Relaxed structures from a DFT study of these cases:
- an O vacancy with added F near the interface of SiO2 on the polar faces of 4H-SiC
- an O vacancy near the interface of SiO2 on the polar faces of 4H-SiC

They can include metastable forms and reference structures, such as a clean host or a free molecule. Learned potentials proposed many of the starting structures, and made any amorphous part.

A periodic cell (C91FH8O62Si120, charge -1), relaxed in HSE06:
282
Lattice="11.0972 0 0 -0.4268 11.089 0 -0.8096 0.6209 25.9901" pbc="T T T"
C 4.042 4.619 0.514
C 3.152 7.612 0.637
C 4.924 1.62 0.671
C 0.956 5.287 0.741
C 6.14 6.849 0.715
C 8.26 9.018 0.721
C 10.837 0.104 0.786
C 7.952 1.035 0.755
C 1.875 2.371 0.783
C 10.002 3.04 0.813
C 7.021 3.88 0.796
C 9.175 6.058 0.821
C 0.171 8.28 0.824
C 5.292 9.806 0.803
C 2.305 10.551 0.781
Si 2.739 5.84 1.185
Si 3.617 2.886 1.251
Si 5.72 5.117 1.303
Si 4.862 8.073 1.344
Si 7.023 10.315 1.29
Si 1.447 0.652 1.4
Si 6.586 2.165 1.371
Si 0.595 3.568 1.407
Si 8.727 4.31 1.407
Si 7.841 7.309 1.362
Si 1.885 8.808 1.36
Si 9.969 9.49 1.393
Si 4.023 11.033 1.382
Si 9.623 1.355 1.519
Si -0.236 6.574 1.454
C 2.745 5.835 3.141
C 3.615 2.892 3.179
C 5.72 5.103 3.208
C 7.869 7.309 3.246
C 4.872 8.063 3.23
C 1.901 8.796 3.247
C 7.028 10.305 3.209
C 1.463 0.662 3.278
C 6.588 2.146 3.256
C 0.613 3.602 3.283
C 8.729 4.351 3.28
C -0.226 6.563 3.306
C 9.993 9.513 3.275
C 4.03 11.028 3.259
C 9.596 1.382 3.352
Si 2.336 4.119 3.839
Si 4.444 6.333 3.839
Si 6.588 8.562 3.849
Si 6.167 0.424 3.878
Si 3.181 1.173 3.87
Si 0.206 1.889 3.938
Si 8.293 2.628 3.908
Si 5.304 3.381 3.86
Si 10.439 4.837 3.91
Si 7.431 5.587 3.869
Si 1.492 7.064 3.868
Si 9.576 7.795 3.902
Si 3.603 9.299 3.878
Si 0.615 10.019 3.892
Si 8.721 10.745 3.915
C 2.341 4.122 5.749
C 4.456 6.338 5.743
C 6.593 8.558 5.748
C 6.171 0.417 5.767
C 3.188 1.172 5.769
C 0.202 1.894 5.809
C 8.296 2.63 5.786
C 5.312 3.379 5.758
C 10.441 4.845 5.787
C 7.442 5.591 5.761
C 1.492 7.068 5.764
C 9.585 7.801 5.781
C 3.611 9.299 5.768
C 0.625 10.027 5.782
C 8.725 10.754 5.792
Si 1.488 0.667 6.412
Si 9.581 1.398 6.402
Si 6.585 2.14 6.398
Si 3.613 2.892 6.402
Si 0.638 3.625 6.401
Si 8.727 4.358 6.393
Si 5.733 5.106 6.383
Si 2.765 5.84 6.399
Si -0.219 6.573 6.392
Si 7.869 7.319 6.383
Si 4.888 8.063 6.384
Si 1.912 8.796 6.399
Si 10.013 9.528 6.402
Si 7.015 10.274 6.404
Si 4.039 11.023 6.399
C 1.495 0.676 8.294
C 9.585 1.402 8.271
C 6.585 2.136 8.281
C 3.617 2.892 8.297
C 0.643 3.63 8.278
C 8.735 4.357 8.266
C 5.739 5.11 8.267
C 2.77 5.842 8.293
C -0.214 6.578 8.27
C 7.876 7.325 8.261
C 4.894 8.066 8.275
C 1.918 8.8 8.283
C 10.021 9.537 8.274
C 7.018 10.279 8.286
C 4.042 11.022 8.289
Si 7.879 0.916 8.917
Si 4.88 1.652 8.949
Si 1.915 2.41 8.943
Si 10.035 3.123 8.889
Si 7.013 3.866 8.881
Si 4.047 4.611 8.942
Si 1.064 5.347 8.927
Si 9.165 6.092 8.876
Si 6.171 6.834 8.906
Si 3.197 7.569 8.93
Si 0.208 8.305 8.899
Si 8.307 9.051 8.901
Si 5.314 9.787 8.934
Si 2.344 10.526 8.927
Si -0.647 11.269 8.896
C 7.011 3.856 10.742
C 9.166 6.082 10.742
C 7.886 0.921 10.807
C 1.915 2.429 10.845
C 10.047 3.113 10.76
C 4.063 4.617 10.848
C 1.071 5.35 10.823
C 6.179 6.842 10.793
C 3.206 7.576 10.83
C 0.211 8.306 10.773
C 8.314 9.059 10.779
C 5.317 9.791 10.835
C 2.348 10.532 10.813
C -0.635 11.277 10.763
C 4.871 1.649 10.862
Si 8.735 4.329 11.293
Si 1.492 0.687 11.412
Si 9.616 1.399 11.415
Si 6.591 2.147 11.43
Si 5.798 5.112 11.431
Si -0.23 6.578 11.389
Si 7.898 7.322 11.383
Si 1.909 8.81 11.429
Si 10.037 9.557 11.369
Si 7.03 10.285 11.441
Si 3.612 2.91 11.526
Si 0.61 3.643 11.491
Si 2.782 5.852 11.47
Si 4.913 8.068 11.481
Si 4.037 11.005 11.518
C 8.727 4.259 13.089
C -0.246 6.582 13.249
C 7.934 7.328 13.238
C 10.054 9.582 13.217
C 1.499 0.705 13.254
C 9.628 1.387 13.319
C 6.588 2.139 13.313
C 5.863 5.123 13.312
C 1.896 8.82 13.299
C 7.032 10.291 13.319
C 0.566 3.67 13.435
C 2.802 5.875 13.366
C 4.937 8.068 13.416
C 3.611 2.939 13.485
C 4.038 10.989 13.462
Si 8.319 2.605 13.802
Si 9.637 7.866 13.802
Si 10.246 4.921 13.935
Si 7.692 5.572 13.895
Si 4.569 6.314 13.945
Si 1.443 7.097 13.892
Si 6.691 8.548 13.95
Si 0.634 10.081 13.888
Si 8.758 10.757 13.896
Si 6.196 0.435 14.025
Si 3.166 1.163 14.01
Si 0.232 1.895 13.983
Si 5.393 3.433 13.968
Si 2.261 4.211 14.057
Si 3.569 9.223 14.057
H 1.265 7.142 15.339
F 8.355 2.579 15.394
C 8.978 5.332 15.364
O 9.632 8.065 15.416
O 0.645 10.255 15.522
O 8.743 10.536 15.52
O 6.275 0.584 15.632
O 2.913 1.047 15.624
O 0.426 1.709 15.604
O 5.595 3.656 15.59
O 4.789 6.164 15.57
O 7.045 8.549 15.567
O 1.981 4.506 15.657
O 3.331 8.912 15.657
H 8.748 4.422 15.911
H 9.182 6.105 16.087
Si 8.53 9.04 16.11
Si 1.45 0.597 16.246
Si 5.189 4.912 16.536
Si 2.398 5.12 17.105
O 2.455 6.734 17.105
Si 3.085 8.235 17.129
Si 6.521 0.844 17.251
O 3.871 4.525 17.373
O 6.227 5.293 17.695
O 8.785 8.852 17.662
O 5.105 1.548 17.767
O 4.538 8.188 17.811
O 6.124 10.367 17.809
O 1.214 11.489 17.831
O 9.811 1.238 17.879
O 2.064 9.082 18.046
Si 8.472 1.878 18.264
O 1.514 4.562 18.334
O 8.482 3.585 18.364
O 8.905 6.329 18.573
Si 5.626 9.068 18.614
Si 8.405 7.849 18.87
Si 1.467 10.307 18.925
O 6.801 8.027 19.017
Si 4.608 2.224 19.145
O 3.023 2.555 19.192
Si 8.641 4.878 19.312
Si 5.869 5.067 19.303
O 5.394 3.554 19.534
Si 1.909 3.626 19.614
O 0.079 9.97 19.66
O 7.937 1.438 19.802
H 4.869 6.018 19.783
O 4.927 9.574 19.973
O 7.256 5.191 20.116
O 2.527 10.612 20.138
O 0.6 2.856 20.157
O 9.132 8.397 20.194
O 4.935 1.164 20.312
O 9.792 4.645 20.425
Si 4.071 10.748 20.647
Si 10.056 9.596 20.752
O 2.426 4.578 20.861
Si 8.599 1.072 21.199
Si -0.52 3.449 21.171
O 9.114 10.827 21.206
O 9.572 2.301 21.669
O 1.045 6.638 21.756
Si 1.608 5.159 22.136
O -0.272 8.969 22.053
O 4.502 10.642 22.215
O 7.351 0.876 22.257
O 0.344 4.15 22.392
Si 0.191 7.598 22.737
Si 5.606 11.483 23.064
O 9.975 6.755 23.223
O 2.474 5.386 23.503
O 5.2 1.518 23.857
O 1.15 7.896 24.024
O 8.804 4.455 24.148
O 9.744 2.03 24.347
O 4.154 3.681 24.269
O 5.023 5.993 24.314
O 3.923 8.197 24.293
O 6.668 8.219 24.317
O 6.125 10.613 24.322
O 2.608 1.585 24.405
O 2.354 10.112 24.36
O 8.688 10.371 24.371
O -0.019 11.244 24.366
Si 9.586 5.86 24.495
Si 3.643 5.144 24.601
Si 4.077 2.181 24.771
Si 5.294 7.505 24.835
Si 2.419 8.555 24.77
Si 7.294 9.658 24.854
Si 1.48 11.32 24.928
Si 9.61 11.625 24.908
Si 8.78 3.111 25.076
O -0.107 5.646 25.322
O 7.433 2.131 25.371
O 8.564 6.763 25.383
H 0.983 3.002 25.68
H 6.239 4.485 25.692
H -0.658 8.855 25.72
H 4.456 10.441 25.701

A periodic cell (C91FH8O62Si120, charge -1), relaxed in HSE06:
282
Lattice="11.0972 0 0 -0.4268 11.089 0 -0.8096 0.6209 25.9901" pbc="T T T"
C 4.041 4.62 0.516
C 3.153 7.614 0.641
C 4.925 1.621 0.672
C 0.956 5.288 0.743
C 6.14 6.849 0.716
C 8.259 9.02 0.719
C 10.837 0.106 0.786
C 7.952 1.036 0.756
C 1.875 2.371 0.784
C 10.002 3.041 0.812
C 7.021 3.88 0.796
C 9.174 6.059 0.823
C 0.171 8.281 0.824
C 5.293 9.806 0.803
C 2.306 10.552 0.782
Si 2.739 5.84 1.192
Si 3.616 2.886 1.257
Si 5.721 5.117 1.308
Si 4.863 8.074 1.35
Si 7.023 10.316 1.296
Si 1.447 0.653 1.404
Si 6.587 2.166 1.375
Si 0.595 3.569 1.411
Si 8.726 4.311 1.411
Si 7.84 7.31 1.365
Si 1.884 8.809 1.365
Si 9.969 9.491 1.396
Si 4.024 11.033 1.385
Si 9.622 1.356 1.523
Si -0.237 6.575 1.458
C 2.745 5.835 3.142
C 3.615 2.891 3.18
C 5.72 5.103 3.209
C 7.869 7.31 3.246
C 4.872 8.063 3.232
C 1.9 8.796 3.249
C 7.028 10.305 3.21
C 1.462 0.661 3.279
C 6.589 2.145 3.257
C 0.613 3.601 3.284
C 8.729 4.35 3.281
C -0.227 6.563 3.307
C 9.993 9.513 3.275
C 4.03 11.028 3.26
C 9.596 1.382 3.353
Si 2.336 4.118 3.843
Si 4.444 6.332 3.843
Si 6.166 0.423 3.882
Si 3.181 1.172 3.876
Si 0.206 1.888 3.943
Si 8.293 2.627 3.913
Si 5.304 3.38 3.864
Si 10.439 4.837 3.914
Si 7.431 5.587 3.873
Si 1.492 7.063 3.872
Si 9.576 7.795 3.906
Si 6.587 8.562 3.854
Si 3.603 9.298 3.883
Si 0.614 10.018 3.897
Si 8.721 10.745 3.919
C 2.341 4.12 5.75
C 4.455 6.336 5.744
C 6.593 8.557 5.75
C 6.171 0.415 5.769
C 3.187 1.169 5.771
C 0.202 1.892 5.811
C 8.296 2.629 5.788
C 5.312 3.377 5.76
C 10.441 4.843 5.788
C 7.442 5.59 5.761
C 1.493 7.066 5.765
C 9.585 7.8 5.783
C 3.61 9.298 5.77
C 0.624 10.025 5.784
C 8.725 10.753 5.793
Si 1.487 0.665 6.419
Si 9.581 1.395 6.409
Si 6.586 2.138 6.403
Si 3.613 2.89 6.407
Si 0.638 3.623 6.406
Si 8.727 4.357 6.399
Si 5.733 5.105 6.386
Si 2.765 5.838 6.403
Si -0.219 6.571 6.397
Si 7.869 7.319 6.388
Si 4.888 8.061 6.388
Si 1.911 8.794 6.404
Si 10.012 9.527 6.408
Si 7.016 10.273 6.41
Si 4.039 11.021 6.405
C 1.492 0.672 8.299
C 9.585 1.397 8.276
C 6.586 2.134 8.282
C 3.617 2.887 8.299
C 0.644 3.626 8.278
C 8.736 4.355 8.269
C 5.739 5.107 8.265
C 2.769 5.838 8.293
C -0.212 6.576 8.27
C 7.874 7.324 8.261
C 4.894 8.063 8.276
C 1.918 8.797 8.285
C 10.019 9.535 8.277
C 7.018 10.278 8.29
C 4.042 11.019 8.293
Si 7.879 0.915 8.925
Si 1.914 2.405 8.948
Si 10.037 3.119 8.894
Si 7.013 3.864 8.884
Si 4.048 4.608 8.944
Si 1.063 5.342 8.931
Si 9.165 6.094 8.88
Si 6.171 6.83 8.911
Si 3.197 7.565 8.931
Si 0.207 8.303 8.905
Si 8.307 9.049 8.909
Si 5.315 9.784 8.938
Si 2.343 10.524 8.932
Si -0.65 11.263 8.909
Si 4.883 1.65 8.954
C 7.011 3.855 10.74
C 9.168 6.09 10.739
C 7.886 0.92 10.816
C 1.914 2.42 10.848
C 10.05 3.107 10.759
C 4.063 4.612 10.845
C 1.071 5.34 10.823
C 6.177 6.835 10.794
C 3.206 7.57 10.828
C 0.211 8.303 10.775
C 8.312 9.057 10.784
C 5.318 9.787 10.838
C 2.347 10.529 10.816
C -0.641 11.268 10.779
C 4.877 1.648 10.867
Si 8.738 4.335 11.287
Si 1.488 0.681 11.419
Si 9.613 1.401 11.428
Si 6.598 2.154 11.442
Si 5.798 5.106 11.442
Si -0.227 6.572 11.398
Si 7.892 7.319 11.396
Si 1.909 8.803 11.425
Si 10.032 9.541 11.393
Si 7.032 10.283 11.446
Si 3.612 2.907 11.523
Si 0.607 3.636 11.504
Si 2.78 5.844 11.468
Si 4.914 8.061 11.482
Si 4.039 11.002 11.512
C 8.73 4.256 13.06
C -0.221 6.563 13.244
C 7.905 7.329 13.242
C 10.041 9.541 13.245
C 1.494 0.687 13.27
C 9.623 1.385 13.336
C 6.596 2.147 13.332
C 5.86 5.114 13.315
C 1.902 8.811 13.292
C 7.029 10.294 13.33
C 0.566 3.652 13.446
C 2.805 5.865 13.362
C 4.932 8.063 13.417
C 3.61 2.932 13.478
C 4.04 10.986 13.457
Si 8.332 2.645 13.833
Si 7.732 5.555 13.945
Si 4.572 6.301 13.935
Si 1.444 7.085 13.877
Si 9.617 7.778 13.853
Si 6.688 8.543 13.945
Si 0.627 10.048 13.878
Si 8.762 10.747 13.898
Si 6.196 0.443 14.009
Si 3.171 1.162 13.988
Si 0.225 1.886 13.979
Si 5.389 3.437 13.967
Si 2.256 4.202 14.045
Si 10.205 4.922 13.984
Si 3.568 9.218 14.043
C 8.984 5.37 15.272
H 1.282 7.146 15.327
F 8.374 2.548 15.435
O 9.641 8.079 15.46
O 0.682 10.216 15.522
O 8.741 10.556 15.541
O 6.243 0.589 15.633
O 2.929 1.058 15.617
O 0.386 1.643 15.639
O 5.549 3.64 15.605
O 4.769 6.166 15.572
O 7.035 8.569 15.574
O 2 4.493 15.658
O 3.33 8.933 15.656
Si 8.522 9.042 16.108
Si 1.496 0.555 16.213
H 9.108 5.877 16.213
Si 5.179 4.917 16.528
H 10.071 1.652 16.938
Si 2.396 5.131 17.093
O 2.444 6.746 17.113
Si 3.076 8.243 17.111
Si 6.408 0.851 17.228
O 3.868 4.548 17.403
O 6.206 5.306 17.705
O 8.75 8.916 17.682
O 9.7 1.412 17.795
O 5.023 1.569 17.754
O 4.528 8.205 17.803
O 6.084 10.417 17.848
O 1.172 11.489 17.818
O 2.067 9.096 18.049
Si 8.27 1.991 18.254
O 1.494 4.578 18.319
O 8.394 3.629 18.427
O 8.861 6.375 18.599
Si 5.59 9.089 18.624
Si 8.377 7.902 18.879
Si 1.453 10.31 18.919
O 6.775 8.072 19.04
Si 4.553 2.243 19.147
O 2.972 2.563 19.213
Si 5.805 5.086 19.294
Si 8.571 4.951 19.354
O 5.381 3.55 19.528
Si 1.867 3.656 19.608
O 0.053 9.99 19.649
O 8.032 1.35 19.747
H 4.782 6.012 19.771
O 4.876 9.579 19.98
O 0.529 2.906 20.125
O 7.179 5.242 20.139
O 2.493 10.643 20.141
O 9.106 8.434 20.211
O 4.921 1.171 20.289
O 9.729 4.693 20.45
Si 4.038 10.765 20.651
Si 10.063 9.601 20.773
O 2.398 4.581 20.863
Si 8.607 1.069 21.214
Si -0.562 3.496 21.175
O 9.148 10.852 21.242
O 9.523 2.342 21.653
O 1.039 6.643 21.76
Si 1.597 5.167 22.147
O -0.257 8.97 22.055
O 7.322 0.884 22.209
O 4.474 10.668 22.214
O 0.32 4.165 22.39
Si 0.192 7.598 22.752
Si 5.593 11.493 23.061
O 9.971 6.76 23.227
O 2.465 5.381 23.507
O 5.207 1.534 23.857
O 1.153 7.893 24.032
O 8.809 4.452 24.143
O 9.738 2.027 24.337
O 4.146 3.684 24.265
O 5.015 5.997 24.311
O 3.923 8.203 24.294
O 6.663 8.223 24.315
O 6.135 10.617 24.297
O 2.614 1.581 24.4
O 2.349 10.111 24.357
O 8.689 10.373 24.367
O -0.019 11.25 24.363
Si 9.582 5.861 24.501
Si 3.639 5.145 24.609
Si 4.076 2.186 24.777
Si 5.292 7.506 24.84
Si 2.421 8.557 24.78
Si 7.294 9.66 24.854
Si 1.48 11.321 24.932
Si 9.611 11.626 24.912
Si 8.781 3.111 25.079
O -0.108 5.652 25.322
O 7.435 2.129 25.37
O 8.554 6.759 25.382
H 0.984 3.002 25.681
H 6.24 4.486 25.692
H -0.657 8.855 25.72
H 4.457 10.441 25.7
